crystal; space group; system; functional; remark; top optical phonon [cm-1]; lab value
L10 NiFe; P4/mmm; -; DFT (PBEsol); without LO-TO splitting; 300; -
ordered InSe₀.₅S₀.₅; -; nanosheet; PET-MAD-S 1.6+D3(BJ) (machine-learned potential); without LO-TO splitting; 286; -
Y₂ScInN₄; Cm; -; DFT (PBEsol); without LO-TO splitting; 586; -
Na₆PBi; P6̄m2; +2.25% biaxial strain in (0001), no Poisson relaxation; DFT (PBEsol); without LO-TO splitting; 214; -
Ru₂PtNiSi₄; Pm; -; PET-OMat-S (machine-learned potential); without LO-TO splitting; 448; -
Ga8P3As2Sb3; P3m1; -; PET-MAD-S 1.6 (machine-learned potential); without LO-TO splitting; 361; -
GaTaCGe; R3m; -; PET-OMAD-S (machine-learned potential); without LO-TO splitting; 635; -
ordered Hf₀.₇₅Zr₀.₂₅O₂; Pmm2; at 4 GPa; DFT (PBEsol); without LO-TO splitting; 694; -
KH2PO3S; Cm; -; DFT (PBEsol); without LO-TO splitting; 2271; -
germanium(II) selenide (GeSe); -; nanosheet; MACE-MPA-0 (machine-learned potential); "doubtful: it relaxed to a cell whose proportions differ from the given one's by over 8%; without LO-TO splitting"; 222; -
Fe₂CoPd₂; I4mm; -; PET-OMat-S (machine-learned potential); without LO-TO splitting; 240; -
NaNCO; R3m; -; DFT-LDA; without LO-TO splitting; 2282; -
PbTiO3; P4mm; -; DFT-LDA; without LO-TO splitting; 615; highest zone-centre phonon = 794 cm⁻¹ (tetragonal, single crystal, A1(LO3) mode, Raman)
BSbGaAl₂As₅; R3m; -; PET-OMat-S (machine-learned potential); without LO-TO splitting; 589; -
barium monoselenide (BaSe); Fm3̄m; in the BaTe lattice; DFT (PBEsol); without LO-TO splitting; 63; -
diamond (carbon); -; -0.5% (001) biaxial strain; r2SCAN meta-GGA; without LO-TO splitting; 1337; unstrained C (diamond, Fd-3m): highest zone-centre phonon = 1332 cm⁻¹ (single crystal, Raman)
InPbSi; P6₃/mmc; -; DFT (PBEsol); without LO-TO splitting; 152; -
Ti₂Ag; I4/mmm; uniaxial strain ∥ [110]: -1.5%; EAM (force field); without LO-TO splitting; 242; -
KLaRu₂O₆; Amm2; +3.6% (001) biaxial strain; r2SCAN meta-GGA; without LO-TO splitting; 694; -
dititanium trioxide (Ti₂O₃); R3̄c; -; DFT-LDA; without LO-TO splitting; 564; highest zone-centre phonon = 567 cm⁻¹ (298 K, Eg mode, Raman)
TiCu; R-3m; -; EAM (force field); "doubtful: it relaxed to a cell whose proportions differ from the given one's by over 8%; without LO-TO splitting"; 284; -
Sr₂SbNbO₆; Pmm2; -; MACE-MPA-0 (machine-learned potential); "doubtful: it relaxed to a cell whose proportions differ from the given one's by over 8%; without LO-TO splitting"; 716; -
InAlO3; P63/mmc; -; PET-OMAD-S (machine-learned potential); without LO-TO splitting; 749; -
BiAlPAs; Pmm2; -; SevenNet-l3i5 (machine-learned potential); without LO-TO splitting; 382; -